DFT results

Calculations on CdPt5 [Cmmm] with SevenNet-l3i5 (machine-learned potential) yield a polycrystalline shear modulus in the Voigt-Reuss-Hill approximation of 50.15 GPa, a VRH-averaged elastic modulus E of 139.5 GPa, a Poisson's ratio (Voigt–Reuss–Hill average) of 0.391, a speed of sound (longitudinal, polycrystalline) of 3.886 km/s, an isotropic aggregate VS of 1.645 km/s and a Debye temperature (elastic) of 218.7 K.